Computed values

We ran r²SCAN on Bi1 Cu1 Sn1 in F$\bar{4}$3m (under 4.5 GPa pressure) and found that its lowest optical phonon at the zone centre (negative if imaginary) is 91.08 cm⁻¹.

We ran OFR2 on Ge4 Pd1 Pt3 Zr4 in P$\bar{4}$3m and found that its energy of formation is -1.0 eV per atom.

We ran HSE on Ca1 Cu1 Ni1 in Imma (remark: doubtful: it includes the strain energy of another functional's geometry) and found that its energy of formation is -0.1 eV per atom.

When tetragonal potassium azide in I4/mcm (under uniaxial strain of -1% in the [100] direction) is calculated with GGA-PBEsol, the energy relative to the unstrained cell is 0.200 meV/atom and the uniaxial stress, positive in tension is -0.397 GPa.